Computed values

We ran ωB97M-V/SMD//B3LYP-D4 on the first intermediate in the aqueous cleavage of the Ge-H bond of Ge(GeH3)(OH)2-H (a cluster model of germanium) by OH⁻ (3 further explicit waters, etchant at 1 mol/L, associative path; at this point: adduct) and found that its Ge-H Wiberg bond order (bond to the leaving group) is 0.88, its intrinsic atomic orbital charge on the central Ge is 1.04 e and its intrinsic atomic orbital charge on the leaving H is -0.14 e.